DFT results

Calculations on VFe3 (I4/mmm, tetragonal) with MACE-MPA-0 (machine-learned potential) yield a volume per atom of 11.6 Å^3/atom. Calculations on BaAgNiAl5 (C2, monoclinic) with PBEsol yield a volume per atom of 19.1 Å^3/atom.